First-principles data

GaP (space group F-43m) (in shear on (111) along [11-2], other stresses relaxed) was studied in r2SCAN, where its distance between the Ga-P neighbours that the load stretches most (at 17.5% shear strain) equals 2.387 Å, its distance between the Ga-P neighbours that the load stretches most (at 21% shear strain) equals 2.397 Å, its distance between the Ga-P neighbours that the load stretches most (at 24.5% shear strain) equals 2.408 Å, its distance between the Ga-P neighbours that the load stretches most (at 28% shear strain) equals 2.419 Å, its distance between the Ga-P neighbours that the load stretches most (at 31.5% shear strain) equals 2.429 Å and its distance between the Ga-P neighbours that the load stretches most (at 35% shear strain) equals 2.439 Å.